First-principles data

According to r²SCAN, a Ga atom (bonded to 4 O; 3.86 Å from the defect) at an O vacancy holding one H (charge -1; as H on metal; the missing O was bonded to 3 In and 1 Ga; nearest metals Ga at 1.5 Å, In at 2.4 Å, In at 2.4 Å, In at 2.5 Å and Ga at 3.6 Å) in amorphous In-Ga oxide (In:Ga = 1:1) (remark: such values missed their lab check; a learned potential made the glass; it may ionize in a larger cell; metals trap two of the electrons, and in HSE06 such forms are almost never as stable as charge +1) has a ⁷¹Ga C_Q of 15.2 MHz and a quadrupolar asymmetry of 0.67. According to LAK on r2SCAN geometries, a Ga atom (bonded to 4 O; 2.87 Å from the defect) at interstitial H (charge -1; as a hydroxyl; nearest metals Zn at 2.5 Å, In at 2.6 Å, In at 2.7 Å, In at 2.7 Å and In at 2.7 Å) in amorphous InGaZnO4 (cooled at 3 K/ps) (remark: such values missed their lab check; a learned potential made the glass; metals trap two of the electrons, and in HSE06 such forms are almost never as stable as charge +1; includes a lasting rearrangement of the glass) has a ⁷¹Ga C_Q of -10.0 MHz. According to r²SCAN, a Ga atom (bonded to 4 O; 2.72 Å from the defect) at an O vacancy (charge +2; the missing O was bonded to 1 Ga and 2 Zn; nearest metals Zn at 2.2 Å, Zn at 2.3 Å, Ga at 2.7 Å, Ga at 3.1 Å and Zn at 3.3 Å) in amorphous Ga-Zn oxide (Ga:Zn = 1:5) (remark: such values missed their lab check; a learned potential made the glass; includes a lasting rearrangement of the glass) has a ⁷¹Ga C_Q of 17.8 MHz and a quadrupolar asymmetry of 0.63. According to r²SCAN, a Ga atom (bonded to 4 O; to 5 O without the defect; 2.61 Å from the defect) at interstitial H (charge -1; as H on metal; nearest metals Ga at 1.5 Å, Ga at 2.6 Å, Ga at 2.8 Å, Ga at 3.1 Å and Zn at 3.1 Å) in amorphous Ga-Zn oxide (Ga:Zn = 2:1) (remark: such values missed their lab check; a learned potential made the glass; usually not the lowest form at this charge; includes a lasting rearrangement of the glass) has a ⁷¹Ga C_Q of -17.2 MHz and a quadrupolar asymmetry of 0.83. According to LAK on r2SCAN geometries, a Ga atom (bonded to 5 O at 1.87 to 2.15 Å) in amorphous multicomponent oxide with In, Ga and Zn cations in a mole ratio of 1:1:4 (pristine, quenched model 6) (remark: such values missed their lab check; a learned potential made the glass) has a ⁷¹Ga C_Q of 11.9 MHz. At the r²SCAN level, a Ga atom (bonded to 5 O; to 4 O without the defect; 2.33 Å from the defect) at interstitial H (charge -1; as a hydroxyl; nearest metals Ga at 2.3 Å, Ga at 2.5 Å, In at 2.6 Å, In at 3.1 Å and In at 3.2 Å) in amorphous In-Ga-Zn oxide (In:Ga:Zn = 3:2:1) (remark: such values missed their lab check; a learned potential made the glass; metals trap two of the electrons, and in HSE06 such forms are almost never as stable as charge +1; includes a lasting rearrangement of the glass) shows a ⁷¹Ga C_Q of -11.0 MHz and a quadrupolar asymmetry of 0.29. At the LAK on r2SCAN geometries level, a Ga atom (bonded to 4 O at 1.81 to 1.88 Å) (the 3rd highest in coupling of 3 such) in amorphous Ga-Zn mixed oxide with a molar Ga-to-Zn ratio of 5:1 (pristine, quenched model 5) (remark: such values missed their lab check; a learned potential made the glass) shows a ⁷¹Ga C_Q of 16.1 MHz. At the LAK on r2SCAN geometries level, a Ga atom (bonded to 5 O at 1.81 to 2.07 Å) in amorphous Ga-Zn mixed oxide with a molar Ga-to-Zn ratio of 1:1 (pristine, quenched model 4) (remark: such values missed their lab check; a learned potential made the glass) shows a ⁷¹Ga C_Q of -17.4 MHz. According to HSE06 on r2SCAN geometries, a Ga atom (bonded to 5 O; 4.00 Å from the defect) at an O vacancy (charge 0; the missing O was bonded to 1 In, 1 Ga and 1 Zn; nearest metals In at 1.8 Å, Ga at 2.0 Å, Zn at 2.2 Å, In at 3.3 Å and In at 3.5 Å) in amorphous multicomponent oxide with In, Ga and Zn cations in a mole ratio of 2:3:1 (remark: such values missed their lab check; a learned potential made the glass; includes a lasting rearrangement of the glass; the sign means little, as η is near 1) has a ⁷¹Ga C_Q of -16.9 MHz. At the r²SCAN level, a Ga atom (with a share of the trapped electrons; neighbours O at 1.85, 1.90 and 1.93 Å; nearest metal Ga at 2.48 Å; 1.8 Å from the defect) at an O vacancy (charge 0; the missing O was bonded to 1 In and 2 Ga; nearest metals Ga at 1.5 Å, Ga at 1.8 Å, In at 2.9 Å, In at 2.9 Å and Zn at 3.2 Å) in amorphous In-Ga-Zn oxide (In:Ga:Zn = 1:2:1) (remark: such values missed their lab check; a learned potential made the glass) shows a ⁷¹Ga C_Q of -16.1 MHz and a quadrupolar asymmetry of 0.73. At the r²SCAN level, a Ga atom (bonded to 5 O; 3.78 Å from the defect) at an O vacancy holding one H (charge -1; as H on metal; the missing O was bonded to 1 In, 1 Ga and 2 Zn; nearest metals Zn at 1.9 Å, Zn at 2.0 Å, Ga at 2.2 Å, In at 2.2 Å and Ga at 3.4 Å) in amorphous multicomponent oxide with In, Ga and Zn cations in a mole ratio of 1:4:1 (remark: such values missed their lab check; a learned potential made the glass; metals trap two of the electrons, and in HSE06 such forms are almost never as stable as charge +1; includes a lasting rearrangement of the glass) shows a ⁷¹Ga C_Q of 11.9 MHz and a quadrupolar asymmetry of 0.37. According to LAK on r2SCAN geometries, a Ga atom (bonded to 5 O; 3.62 Å from the defect) at an O vacancy holding two H (charge 0; as two H on metals; the missing O was bonded to 3 Ga; nearest metals Ga at 1.7 Å, Ga at 2.1 Å, Ga at 2.9 Å, Ga at 3.2 Å and Ga at 3.5 Å) in am-Ga2O3 (remark: such values missed their lab check; a learned potential made the glass) has a ⁷¹Ga C_Q of -9.0 MHz.